Q: What does harmonic transition-state theory on rev-vdW-DF2 give for Ru(acac)3* ⟶ Ru(acac)2* + acac* over Ru(0001) at a precoverage of 5.7 CO nm⁻² (1.59 nm² cell, acac: acetylacetonate) (remark: this method missed its lab check on clean surfaces' barriers; the path may rise further; only an estimate, as no saddle converged; may be too fast, as any rise to the separated fragments isn't counted)?
A: The lg(k_fwd/s⁻¹) at 200 °C is 4.0, the lg(k_fwd/s⁻¹) at 300 °C is 5.5 and the lg(k_fwd/s⁻¹) at 400 °C is 6.5.

Task: estimate the LAK ΔSCF on r2SCAN geometries result for a Ga atom (with a share of the trapped electrons; neighbours O at 1.87, 1.92 and 1.94 Å; nearest metal Ga at 2.46 Å; 4.96 Å from the defect) at interstitial H (charge -1; as a hydroxyl; nearest metals Zn at 2.4 Å, Zn at 2.5 Å, Ga at 2.6 Å, Ga at 2.8 Å and Zn at 3.0 Å) in amorphous GaZnO_x (Ga/Zn = 1/1) (remark: not checked against measurements; a learned potential made the glass; metals trap two of the electrons; includes a lasting rearrangement of the glass; without the cell's charged background, about 0.2 eV higher per unit of positive charge).
Answer: Ga 2p core-level shift (CLS) from the mean Ga binding energy in the pristine film -0.51 eV

Task: estimate the r2SCAN+rVV10 result for a surface Ag atom (bonded to 9 Ag, and to C of the adsorbate; 0.2 Å above the adsorbate-free surface's top heavy atom) beside the adsorbed product of the step AlMe3 → AlMe2* + Me* on pristine Ag(111) (0.87 nm⁻² coverage) (remark: the product may have lower forms).
Answer: shortest Ag–Ag bond length 2.89 Å, max. Ag-Ag bond distance 2.98 Å and Ag(surface)-C(adsorbate) bond distance 2.18 Å

Q: What does DFT (PBEsol) give for Ni3Al (space group Pm-3m) (L12 structure, in tension along [111], other stresses relaxed)?
A: The energy relative to the unstrained structure at 1% tensile strain is 1.3 meV per atom, the energy relative to the unstrained structure at 2.5% tensile strain is 7.4 meV per atom, the energy relative to the unstrained structure at 5% tensile strain is 27.5 meV per atom, the energy relative to the unstrained structure at 7.5% tensile strain is 58.3 meV per atom and the energy relative to the unstrained structure at 10% tensile strain is 97.7 meV per atom.

Task: estimate the optB88-vdW//rev-vdW-DF2 result for the reaction Rh(cod)(Cp)* → Rh(Cp)* + cod* on Rh(111) precovered with 7.6 O per nm² (1.57 nm² cell, cod: 1,5-cyclooctadiene) (remark: the same calculation in rev-vdW-DF2 missed its lab check on clean surfaces' barriers; the layer has a lower arrangement that the search missed; the saddle has no imaginary mode on a rigid slab; the search may have missed a lower arrangement of the layer; DFT didn't follow the whole path; the clean surface's value is doubtful).
Answer: ΔΔE_TS (covered − clean, each vs. gas phase) 0.16 eV

Task: estimate the DFT (PBEsol) result for the band of the wag of NH2 bonded to Hf and Si (mixed with the twist of NH2 bonded to Hf and Si; the 2nd highest in wavenumber of 4 such; one mode per cell) at the reacting site after the step N-H* + HfBr4 → N-HfBr3* + HBr on (0001) face of beta-Si3N4 carrying 6.0 NH2 sites and 6.0 NH sites per nm² (simulation cell of 1.5 nm²) (remark: not checked against measurements; the product may have lower forms).
Answer: infrared band strength per cell for out-of-plane polarisation 6.6 km/mol

Task: estimate the PBEsol on r2SCAN geometries result for Be in an interstitial position in TiSi2 (space group Cmcm, No. 63) (remark: not checked against measurements).
Answer: dissolution energy of Be, referenced to bulk Be 1.72 eV

Task: estimate the LAK ΔSCF on r2SCAN geometries result for an O atom (neighbours In at 2.10 Å (which has 5 O), In at 2.11 Å (6 O), In at 2.15 Å (6 O); 3.66 Å from the defect) at interstitial H (charge -1; as H on metal; nearest metals Ga at 1.7 Å, In at 1.9 Å, In at 2.9 Å, In at 3.2 Å and Ga at 3.6 Å) in amorphous In-Ga oxide (In:Ga = 2:1) (remark: not checked against measurements; a learned potential made the glass; usually not the lowest form at this charge; without the cell's charged background, about 0.2 eV higher per unit of positive charge).
Answer: O 1s core-level shift (CLS) from the mean O binding energy in the pristine film -0.31 eV

Q: What does ωB97M-V//r2SCAN+rVV10 give for the reaction O-WF5* + BH3 → O-WHF4* + BH2F (ligand swap with a co-reactant; following O-H* + WF6 → O-WF5* + HF; the grafted W is bonded to one O of the surface) on α-cristobalite SiO2(101) surface with a single-silanol density of 4.9 nm⁻² (surface supercell of 1.63 nm²) (remark: not checked against measurements)?
A: The precursor-state adsorption energy before reaction (negative = bound) is -0.83 eV, the reaction energy ΔE, separated reactants → separated products is 0.06 eV, the E_rxn at the most stable site found (separated products vs. separated reactants) is -0.05 eV, the reaction energy to the adsorbed product state, referenced to the separated reactants, before desorption is -0.51 eV and the E_des (product) is 0.57 eV.

Q: What does r2SCAN+rVV10 give for one triplet O2 molecule in vitreous HfO2 (saddle point at one cell's diffusion bottleneck, centred 1.52 Å from the closest atom of the pristine glass, with a shortest contact of 2.11 Å (O–O)) (remark: a learned potential made the glass; bonds of the glass change; the search can miss sites where the gas takes an electron or reacts; for the intact gas, which may also react with the glass; the gas only turns or shifts at the saddle; the gas is partly an ion, which semilocal DFT favours; some of the gas's spin passes to the glass; a lower path may be missing)?
A: The largest harmonic wavenumber of the guest species with the host immobilized is 1050 1/cm, the ω_harm of the guest (2nd highest mode, fixed host) is 460 1/cm, the 3rd highest harmonic normal-mode frequency of the gas species with the glass network fixed is 370 1/cm, the 4th highest harmonic eigenfrequency of the guest with the glass immobilised is 340 1/cm and the 5th highest harmonic eigenfrequency of the guest with the glass immobilised is 260 1/cm.

Q: What does DD-PBE0 on HSE06 geometries give for Ge on Al's site next to Si on Al's site in wurtzite AlN (space group P63mc) (charge +1, spin 1/2, about Cs symmetry, nucleus: N with 3 Al at 1.90 to 1.91 Å and 1 Ge at 1.93 Å, 1.93 Å from the atom with the most spin, mean of 2 alike) (remark: this charge is never the stable one)?
A: The isotropic hyperfine parameter A_iso of ¹⁴N is 28.4 MHz, the ¹⁴N anisotropic hyperfine constant b (A∥ = a + 2b) is 2.67 MHz, the ¹⁴N quadrupole coupling constant e²qQ/h is 1.71 MHz and the spin-up minus spin-down electron count in the atom's Voronoi cell is 0.058 electrons.

Q: What does DFT (r2SCAN) give for w-Al0.67Sc0.33N with 8.33% As on the anion sublattice (zero stress, one Al32Sc16N44As4 special quasirandom structure (SQS), single-domain) (remark: not checked against measurements)?
A: The piezoelectric modulus e33 is 1.62 C m⁻², the piezoelectric modulus e31 is -0.53 C m⁻², the piezoelectric modulus e15 is -0.23 C m⁻² and the clamped-film piezoelectric coefficient e31,f is -1.23 C m⁻².

Q: What does rev-vdW-DF2 on r2SCAN+rVV10 geometries give for one CH4 molecule on suspended graphene containing a single-ring six-atom hole (remark: r2SCAN+rVV10 missed its lab check on the few such cases measured; the molecule can also react with the sheet)?
A: The energy of the physisorbed state relative to the separated adsorbate and surface is -0.125 eV.

Task: estimate the r2SCAN on HSE06 geometries result for Hf on In's site next to Zn on In's site in bixbyite In2O3 (space group Ia-3) (charge +1, spin 1/2, on the In site with 6 O at a mean 2.19 Å and the In site with 6 O at a mean 2.19 Å, about C1 symmetry, nucleus: In with 6 O at 2.12 to 2.26 Å, 2.26 Å from the atom with the most spin) (remark: a lower, rearranged state exists; the isotropic part lacks core polarization).
Answer: indium-115 isotropic HFC constant -74.4 MHz and ¹¹⁵In dipolar hyperfine coupling T (A∥ = A_iso + 2T) -0.56 MHz

Q: What does r2SCAN ΔSCF give for an O atom (neighbours Zn at 2.06 Å (which has 4 O), In at 2.12 Å (5 O), In at 2.17 Å (6 O), In at 2.37 Å (6 O)) in amorphous InZnO_x (In/Zn = 2/1) (quenched, defect-free, sample ID 6) (remark: not checked against measurements; a learned potential made the glass)?
A: The O 1s core-level shift (CLS) from the mean O binding energy in the pristine film is -0.42 eV.

Q: What does r2SCAN ΔSCF on r2SCAN+rVV10 geometries give for a surface As atom (bonded to H and 3 In; 0.3 Å below the adsorbate-free surface's top heavy atom) beside the adsorbed product of the step N2H4 → NHNH2* + H* (N2H4 dissociates at a bond to H) on clean InAs(110) slab (0.64 nm⁻² coverage) (remark: its lab check passed, but had no case like this; the product may have lower forms)?
A: The As 3d5/2 CLS relative to the substrate component is 0.66 eV, the initial-state contribution to the As 3d5/2 core-level shift relative to the substrate peak is 0.33 eV and the final-state (screening) contribution to the As 3d5/2 binding energy shift from the substrate line is 0.33 eV.

Q: What does DFT (PBEsol) give for 2D SiTe (monolayer, SnS prototype) (nonpolar reference, at the polar phase's lattice) (remark: not checked against measurements; the gap closes away from the polar form, so it's sensitive to the k-mesh; the gap closes, so it's sensitive to the k-mesh)?
A: The ΔE vs. the polar structure is 33.79 meV per 4-atom cell.

Task: estimate the rev-vdW-DF2 result for Ni at the coincidence interface of Rh(111) with two sheets of graphene (one solute atom per 0.81 nm², matched at 13:16 surface cells, rotated by 13.9°, graphene strained by -1.6% and -1.6%) (remark: the same calculation in r2SCAN missed its lab check; an idealized interface, with no sites tried inside the graphene).
Answer: change in ideal work of separation per segregant atom, Rice-Wang thermodynamic model, segregant on the Rh fracture surface (negative if embrittling) 0.00 eV

Q: What does r2SCAN ΔSCF on r2SCAN+rVV10 geometries give for an N atom (in C6H18N3Ta; bonded to 2 C and Ta; one of 3 alike) of the adsorbed product of the step O-H* + O-Ta(NMe2)4* → (O)2Ta(NMe2)3* + HNMe2 (earlier: Ta(NMe2)5 binds at O-H and loses NMe2 as HNMe2) on amorphous Ta2O5 with 4.7 OH groups/nm² (0.79 nm⁻² coverage) (remark: its lab check passed, but had no case like this; one small patch, and a learned potential made the glass; the surface is metastable, as it has a lower form; the product may have lower forms)?
A: The N 1s BE (vs. E_vac of the adsorbate-free surface, one-point calibration to experiment) is 403.63 eV.

Q: What does DD-r2SCAN give for a defect pair of a Ga-for-Zn substitution and a Zn vacancy in ZnO (spin magnetic moments of 2 and 1 μB in charge states +1 and 0, respectively) (remark: such values missed their lab check)?
A: The vertical photoluminescence energy for electron capture at charge +1 is 1.42 eV, the vertical absorption energy for exciting an electron from the defect at charge 0 to the conduction band is 3.16 eV, the vertical emission energy for radiative hole capture at charge state 0 is 0.19 eV and the optical ionization energy (vertical) for hole detrapping from charge +1 is 1.92 eV.

Task: estimate the LAK on r2SCAN geometries result for an H atom (neighbours Ga at 1.56 Å (which has 2 O); nearest O at 2.41 and 2.59 Å) at an O vacancy with one H 2.1 Å away (charge 0; as H on metal; the missing O was bonded to 3 Ga; the metals nearest to the vacant site are Ga at 1.1 Å, Ga at 1.8 Å, Ga at 3.0 Å, Ga at 3.5 Å and Ga at 3.7 Å) in amorphous-phase Ga2O3 (remark: a learned potential made the glass; this form is never the stable one in HSE06).
Answer: Ns↑ − Ns↓ in the atom's PAW sphere 0.077 electrons

Q: What does rev-vdW-DF2 give for loss of one H atom from adsorbed CH2CCHCCH to the surface, forming CH2CCHCC* and H*, on Al-terminated NiAl(100)?
A: The C–H distance in the transition state, breaking bond is 1.67 Å, the absolute value of the transition-state imaginary frequency, frozen slab is 796 1/cm, the Q_ads^TS (Bader, net) is -3.24 e and the zero-point vibrational energy correction to the forward reaction barrier is -0.17 eV.

Q: What does binary-encounter-Bethe (BEB) theory on Hartree-Fock orbitals with an ωB97M-V threshold give for gaseous PCl2(SH) (name: dichloro(sulfanyl)phosphine) (remark: this method missed its lab check)?
A: The peak electron-impact total ionization cross section (TICS) is 13.0 Å².

Q: What does r2SCAN on HSE06 geometries give for a Cr-for-Ge substitution in argutite (GeO2) (charge -1, spin 3/2, about D2h symmetry)?
A: The combined contribution of all chromium atoms to the net spin magnetisation is 2.77 electrons, the combined contribution of all germanium atoms to the net spin magnetisation is 0.04 electrons and the combined contribution of all oxygen atoms to the net spin magnetisation is 0.20 electrons.